DFT results

Ca5Sn2As6 [Pbam] was studied in r2SCAN meta-GGA, where its total magnetic moment per atom equals 0.00 μ_B/atom. H<sub>6</sub>LiRuY [F-43m] was studied in r2SCAN meta-GGA, where its volume per atom equals 8.9 A^3/atom.